adsorbed H2 on CH3-terminated amorphous SiO2, with 4.1 CH3 per nm² bonded to surface Si, molecular adsorbate, areal density 0.69 nm⁻² by r2SCAN+rVV10 (remark: one small patch, and a learned potential made the glass) -> energy cost of deforming the surface to its adsorbed geometry 0.00 eV, E_def(adsorbate) 0.00 eV, interaction energy (E_int) of the distorted fragments, adsorbate and surface -0.09 eV, nonlocal correlation contribution to the adsorption energy (dispersion) -0.07 eV, change in zero-point energy upon adsorption 0.06 eV, maximum harmonic frequency of the adsorbate 4380 cm^-1